First-principles data

| compound | space group | method | theoretical band gap E_g [eV] |
|---|---|---|---|
| PtSc6Cl10 | #2 | HSE06 hybrid DFT | 1.20 |